First-principles data

With PBEsol, we obtain for B19 NbPt(100) surface (4.6 Å thick) a theoretical band gap of 0.00 eV. In experiments on bulk NbPt (phase not stated), the band gap is 0 eV (a metal, no gap).

Calculations on a neutral Si vacancy (V_Si) (site 3 of 4) in Ti3Mo2Si3 in Amm2 (32-atom supercell, referenced to the pure elements) with LDA (remark: doubtful: it includes the strain energy of another functional's geometry) yield a formation energy of 3.97 eV.

With PBEsol, we obtain for CrPt3(0001) surface in P63/mmc (4.5 Å thick) a surface energy of 2.00 J/m².

With r2SCAN+rVV10, we obtain for a neutral Ag-on-Hf antisite in HfCo4Ag in F-43m (24-atom cell, from the pure elements) (remark: doubtful: it includes the strain energy of another functional's geometry) a formation energy of 2.10 eV.

Calculations on BaSr3Au8Al4Sn4 in I4mm with r2SCAN yield a formation energy of -0.66 eV per atom.

Calculations on the neutral As self-interstitial (As_i) in In5Al2PAs6 in Imm2 (supercell size: 28 atoms) with PBEsol (remark: doubtful) yield a net spin moment of the cell of 0.097 μB and a largest spin moment on one atom of 0.018 μB.

Calculations on Bi substituting for S in K2SCl6 in C2/m (1 in 4) with HSE06 yield a theoretical widest gap near the Fermi level of 1.759 eV, a theoretical gap between filled and empty levels of 0.755 eV, a net spin moment of the cell of 1 μB and a largest spin moment on one atom of 0.144 μB.

With r2SCAN, we obtain for a neutral O vacancy (V_O) (next to 1 Li) in LiYMo3O8 in P3m1 (supercell size: 26 atoms) a theoretical widest gap near the Fermi level of 0.915 eV and a theoretical gap between filled and empty levels of 0.915 eV.

Calculations on Sc4Zn6SiGe in Fmm2 with r2SCAN yield a mean distance from Ge to its 3 nearest neighbours of 2.474 Å.

With r2SCAN, we obtain for Ta2Hf2C3 in C2/m a density of states within about 0.4 eV of the Fermi level of 0.275 states/eV per atom.

Calculations on a neutral Cu vacancy (V_Cu) in AuCu2Zn in P4/mmm (32-atom supercell, referenced to the pure elements) with PET-OMAD-S (machine-learned potential) yield a formation energy of 0.64 eV.

With r2SCAN, we obtain for a Cl substitutional on O (Cl_O) (5-fold site) in orthorhombic CaVO3 (with 8.33% chlorine) a density of states within about 0.4 eV of the Fermi level of 0.202 states/eV per atom, a spin polarisation near the Fermi level of 97.68 % and a net spin moment of the cell of 5 μB.